When O vacancy in amorphous Ga–Sn–O with a cation ratio Ga:Sn of 1:1 is calculated with HSE06 (remark: a learned potential made the glass; not checked against measurements), the σ of the lowest one-hop vacancy barrier over sites, charge +2 is 0.37 eV.